Q: What does r²SCAN give for Mg2CrPt9 (space group P4/mmm)?
A: The shear modulus is 89.9 GPa, the Young's modulus is 237 GPa, the Poisson ratio is 0.32, the density is 17.1 g/cm³, the hydrostatic bulk modulus is 213 GPa and the universal anisotropy index is 0.35.

Q: What does r2SCAN+rVV10 give for ScSiSe3 (space group R-3)?
A: The shear modulus is 20.4 GPa, the Young's modulus is 50.5 GPa, the Poisson ratio is 0.24, the density is 4.24 g/cm³, the hydrostatic bulk modulus is 26.6 GPa and the universal anisotropy index is 3.7.

Task: estimate the r²SCAN result for Sc2CSb (space group P63/mmc).
Answer: shear modulus 62.5 GPa, Young's modulus 157 GPa, Poisson ratio 0.25, density 5.16 g/cm³, hydrostatic bulk modulus 106 GPa and universal anisotropy index 0.03

Task: estimate the r²SCAN result for Ba2CePtO6 (space group Fm-3m).
Answer: shear modulus 67.3 GPa, Young's modulus 176 GPa, Poisson ratio 0.31, density 7.81 g/cm³, hydrostatic bulk modulus 153 GPa and universal anisotropy index 0.45

Task: estimate the r²SCAN result for Ca3TeO6 (space group R-3).
Answer: shear modulus 51.2 GPa, Young's modulus 133 GPa, Poisson ratio 0.30, density 4.06 g/cm³, hydrostatic bulk modulus 111 GPa and universal anisotropy index 0.20

Q: What does r2SCAN+rVV10 give for Cu2C4N2H4SI2 (space group P-1)?
A: The shear modulus is 8.4 GPa, the Young's modulus is 21.8 GPa, the Poisson ratio is 0.30, the density is 3.67 g/cm³, the hydrostatic bulk modulus is 17.1 GPa and the universal anisotropy index is 1.1.

Task: estimate the r²SCAN result for Na3Al(HPO4)(PO4)(OH) (space group C2/m).
Answer: shear modulus 35.2 GPa, Young's modulus 89.7 GPa, Poisson ratio 0.28, density 2.70 g/cm³, hydrostatic bulk modulus 65.4 GPa and universal anisotropy index 0.39

Task: estimate the r²SCAN result for CaGa2Al6 (space group P4/mmm).
Answer: shear modulus 40.0 GPa, Young's modulus 102 GPa, Poisson ratio 0.28, density 3.50 g/cm³, hydrostatic bulk modulus 75.6 GPa and universal anisotropy index 0.23

Task: estimate the r²SCAN result for Sr3Ag2Sc2O5S2 (space group I4/mmm).
Answer: shear modulus 48.5 GPa, Young's modulus 124 GPa, Poisson ratio 0.28, density 5.16 g/cm³, hydrostatic bulk modulus 89.2 GPa and universal anisotropy index 0.39

Task: estimate the r2SCAN+rVV10 result for P2TeO6F2 (space group P-3).
Answer: shear modulus 17.1 GPa, Young's modulus 41.8 GPa, Poisson ratio 0.22, density 3.48 g/cm³, hydrostatic bulk modulus 24.3 GPa and universal anisotropy index 1.4

Task: estimate the r2SCAN+rVV10 result for La5CoBi2 (space group Pbam).
Answer: shear modulus 26.4 GPa, Young's modulus 66.8 GPa, Poisson ratio 0.27, density 7.70 g/cm³, hydrostatic bulk modulus 45.6 GPa and universal anisotropy index 0.49

Task: estimate the r²SCAN result for LiBa2B5O10 (space group P2_1/m).
Answer: shear modulus 34.7 GPa, Young's modulus 90.5 GPa, Poisson ratio 0.30, density 3.93 g/cm³, hydrostatic bulk modulus 75.1 GPa and universal anisotropy index 1.2